First-principles data

Crystal; Symmetry; Method; Result; lab value
NaMgN; P63/mmc; hybrid DFT (HSE06); calculated VBM–CBM gap 1.12 eV; -
BaPbTi₂O₆; I4mm; DFT-PBE; incompressibility 59 GPa; -
Gd₂NiZn₃; Pmc2₁; DFT-PBE; ΔE_f -0.39 eV/atom; -
Na₂(OH)I; Pnma; DFT-PBE; calculated smallest valence-to-conduction band separation at the same k-point 3.70 eV; -
TiCoAuZn; P4/nmm; DFT (r2SCAN); cell volume per atom 14.3 Å^3/atom; -
Rb2NiI6; Fm-3m; r2SCAN+rVV10; cell volume per atom 36.7 Å^3/atom; -
MnNiIr₂; P-6m2; DFT (r2SCAN); "maximum local moment m_max 3.50 μ_B; magnetization 0.00 T; abs(P(E_F)) 0.0 %; energy gain of the FM state over the most stable alternative spin configuration -138 meV per magnetic atom"; -
lead zirconate titanate 50/50; I4mm; r2SCANh; cell volume per atom 13.5 Å^3/atom; -
Li4Mg3Hg; R3m; DFT (r2SCAN); net spin moment 0.00 Bohr magnetons per atom; -
Cs₄Na₂TlP₃; Fmm2; DFT (r2SCAN); net spin moment 0.00 Bohr magnetons per atom; -
Li2PdI6; P-31m; r2SCAN+rVV10; cell volume per atom 30.5 Å^3/atom; -
ThHfO₄; I4₁/amd; r2SCAN+rVV10; net spin moment 0.00 Bohr magnetons per atom; -
NaNiMnO₄; P2₁/m; r2SCAN+rVV10; net spin moment 0.29 Bohr magnetons per atom; -
rhombohedral caesium lead fluoride; -; DFT (r2SCAN); "mass density 5.97 g/cc; E_compound − E_competing phases -15 meV atom⁻¹; atomisation energy per atom 3.93 eV/atom"; CsPbF3 (Pm-3m): density = 6 g/cm³
DyCu₂Si₂; I4/mmm; DFT (r2SCAN); ΔE_f -0.64 eV/atom; -
CsCuZnSe₂; I-4m2; hybrid DFT (HSE06); net spin moment 0.00 Bohr magnetons per atom; -
Ti2NiBe3; R-3m; DFT (r2SCAN); net spin moment 0.34 Bohr magnetons per atom; -
Li3Mn2Cr3S8; P-3m1; r2SCAN+rVV10; net spin moment 0.56 Bohr magnetons per atom; -
YCu₆O₈Cl; Fm-3m; DFT (r2SCAN); "average binding energy E_b of Li in the voids of the host lattice 2.32 eV/atom; volume expansion upon Li insertion 11.1 %; average Li intercalation voltage 2.32 V; number of Li atoms inserted per formula unit 2; energy above competing phases after full Li insertion 53 meV atom⁻¹"; -
Ba₂CrOsO₆; R-3m; DFT (r2SCAN); "mass density 7.60 g/cc; E_compound − E_competing phases 7 meV atom⁻¹; atomisation energy per atom 5.67 eV/atom"; -
CaFeO(PO4); C2/c; DFT (r2SCAN); "mass density 3.77 g/cc; E_compound − E_competing phases 25 meV atom⁻¹; atomisation energy per atom 5.61 eV/atom"; -
double perovskite La₂FeCrO₆; P2₁/c; r2SCAN+U; "mass density 6.65 g/cc; E_compound − E_competing phases 9 meV atom⁻¹"; -
ZnSiSb2; I-42d; r2SCAN+rVV10; ΔE_f 0.00 eV/atom; -
Cs₂P₄O₁₁; C2; DFT (r2SCAN); calculated VBM–CBM gap 5.76 eV; -
thallic phosphate; I-4; DFT (r2SCAN); "mass density 5.07 g/cc; atomisation energy per atom 4.48 eV/atom"; -
LaMnGeH; P4/nmm; DFT (r2SCAN); "mass density 6.26 g/cc; E_compound − E_competing phases -81 meV atom⁻¹; atomisation energy per atom 4.11 eV/atom; DOS at E_F 0.02 per eV per atom"; -
GdS; Fm-3m; r2SCAN+rVV10; "mass density 7.29 g/cc; E_compound − E_competing phases -270 meV atom⁻¹; atomisation energy per atom 6.00 eV/atom; DOS at E_F 0.44 per eV per atom"; density = 7.26 g/cm³ (cubic), cohesive energy = 266 kcal/mol (mass spectrometry)
Bi₄Se₃S₃; Pmc2₁; r2SCAN+D4; ΔE_f -0.43 eV/atom; -
SrMgP₂Se₆; Pc; r2SCAN+rVV10; cell volume per atom 24.6 Å^3/atom; -
Ni₈Zn₂Ga₃Ge₃; R3; DFT-PBE; ΔE_f -0.33 eV/atom; -
ZrTa₂O₆; P4₂/mnm; DFT (r2SCAN); "mass density 8.35 g/cc; atomisation energy per atom 7.36 eV/atom"; -
CuVI₃; R-3c; DFT-PBE; net spin moment 0.60 Bohr magnetons per atom; -